DFT results

compound & case & method & remark & shortest Ga–C bond length [angstrom] & length of the longest gallium–carbon bond [angstrom] & distance from Ga to the nearest surface O atom [angstrom] & largest Ga(adsorbate)–O(surface) bond distance [angstrom] & Δz above the uppermost heavy atom of the adsorbate-free surface [angstrom] \\
\hline
($\bar{1}$11)-oriented monoclinic HfO$_{2}$ after surface hydroxylation (2.3 × 10¹⁴ terminal and 2.3 × 10¹⁴ bridging OH groups/cm²) & Ga atom (in C4H10Ga; bonded to 2 C, and to 2 O of the surface) of the adsorbed product of the step O-H* + GaEt3 → O-GaEt2* + C2H6, surface concentration Γ = 0.76 nm⁻² & r2SCAN+rVV10 & the product may have lower forms & 1.97 & 1.99 & 1.91 & 1.97 & 0.9 \\